First-principles data

According to ωB97X-D3(BJ), gaseous FSO3H⁺ (doublet, cation of: fluorosulfonic acid) has a sulfur–fluorine distance of 1.489 Å, a shortest S–O bond distance of 1.444 Å, a longest S-O bond of 1.507 Å and an internuclear distance of the O–H bond of 0.983 Å.
At the ωB97X-D3(BJ) level, gaseous SFCl⁻ (doublet, anion of: chlorofluorosulfur) shows a sulfur–fluorine distance of 1.751 Å, a sulfur–chlorine distance of 2.396 Å and an angle Cl-S-F of 161 deg.